First-principles data

1. B2 VRu, Cr substitutional on vanadium (Cr_V), 25% Cr-doped: DFT-HSE06 average DOS within approximately ±0.4 eV of the Fermi level 0.504 states/eV per atom, spin polarization ratio near the Fermi energy 72.09 %, total spin moment per cell 5.316 Bohr magnetons, maximum site-projected spin moment 3.267 Bohr magnetons
2. D024 TiPd3, Nb substitutional on Ti (Nb_Ti) (site 1 of 2), site fraction 1/12: DFT-PBEsol energy of substitution 1.01 eV
3. Ni2SnSb (P-6m2), (11-20) surface, 7.8 Å film: DFT-PBEsol E_surf 1.38 J/m²
4. HgZnTe2 (C222): PBE0-1/3 theoretical largest Eg near the Fermi energy 1.986 eV, theoretical E_gap (HOMO-LUMO) 1.986 eV
5. BaMnP (P4/nmm), (100) surface, 7.5 Å film: DFT-PBEsol work function Φ 2.92 eV
6. TaNbC2 (P-1, No. 2), neutral Nb-site vacancy (V_Nb) (site 1 of 2), 32-atom supercell, referenced to the pure elements: DFT-r2SCAN E_form 4.28 eV
7. Zr3Ni2Si4 (C2/m, No. 12), (1 1 0) surface plane, thickness t = 10.8 Å: DFT (LDA) (remark: doubtful: it includes the strain energy of another functional's geometry) E_surf 2.28 J/m²
8. Sr8PtBi5 (I-4, No. 82), neutral Bi-site vacancy (V_Bi) (site 1 of 2), 28 atoms per supercell: DFT-PBEsol average DOS within approximately ±0.4 eV of the Fermi level 0.264 states/eV per atom
9. Ag2SiS3 (P2_1/c, No. 14), Sb substitutional on S (Sb_S) (site 3 of 3), site fraction 1/12: r2SCAN+D3(BJ) (remark: doubtful: it includes the strain energy of another functional's geometry) energy of substitution 2.21 eV
10. CrMn2InN (Cmmm, No. 65), neutral Mn-on-Cr antisite (Mn_Cr), 30 atoms per supercell: DFT-r2SCAN (remark: doubtful: the cell may not be fully relaxed) average DOS within approximately ±0.4 eV of the Fermi level 0.570 states/eV per atom, spin polarization ratio near the Fermi energy 3.37 %, total spin moment per cell 0.211 Bohr magnetons, maximum site-projected spin moment 3.393 Bohr magnetons
11. CsHg2GaSe4 (I222, No. 23), (0 0 1) surface plane, thickness t = 13.7 Å: HISS theoretical minimum direct energy gap 2.939 eV
12. stannite Cu2HgGeS4 (I-42m, No. 121), Ti substitutional on Hg (Ti_Hg), site fraction 1/5: r2SCANh (remark: doubtful) theoretical largest Eg near the Fermi energy 0.675 eV [lab value: undoped Cu2HgGeS4 (high-temperature orthorhombic, Pmn21): band gap 1.6 eV]
13. body-centered tetragonal Ga, (1 1 0) surface plane, thickness t = 14.0 Å: MVS (remark: doubtful) average DOS within approximately ±0.2 eV of the Fermi level 0.400 states/eV per atom
14. Sr4Po3S (Pm-3m, No. 221): DFT-HSE06 (remark: doubtful: the cell and its end members may not have kept one structure) ΔE_mix vs. Fm-3m SrPo and Fm-3m SrS 101.4 meV/atom
15. Pt2AuZn6 (C2/m, No. 12), (0 1 0) surface plane, thickness t = 5.7 Å: DFT-PBEsol work function Φ 4.56 eV
16. Ga3NPAs (Imm2, No. 44), (0 1 0) surface plane, thickness t = 7.4 Å: DFT-r2SCAN theoretical minimum direct energy gap 0.328 eV